r2SCAN+rVV10 predicts that PbSnO₂ in P4/nmm, No. 129 has a volume of 19 Å³ per atom.
MACE-MPA-0 (machine-learned potential) gives Pb2SnNb3O9 in P4/mmm a volume of 14 Å³ per atom.
PBE predicts that WMoCuAl₅ in P4/mmm, No. 123 ((110) in-plane biaxial strain of -3%) has a volume of 14 Å³ per atom.
SevenNet-0 (machine-learned potential) predicts that CdMgPt4 in P-6 has a volume of 16 Å³ per atom.